DFT results

compound; system; theory; remark; ⁶⁷Zn quadrupolar coupling constant C_Q [MHz]; EFG tensor asymmetry
low-density amorphous InGaZnO4 (4.75 g/cm³); "Zn atom (bonded to 3 O; 2.95 Å from the defect) at an O vacancy holding one H (charge -1; as H on metal; the missing O was bonded to 3 In; nearest metals In at 2.0 Å, In at 2.6 Å, In at 2.9 Å, Zn at 3.1 Å and In at 3.6 Å)"; r²SCAN; "such values missed their lab check; a learned potential made the glass; metals trap two of the electrons, and in HSE06 such forms are almost never as stable as charge +1"; 51.7; 0.23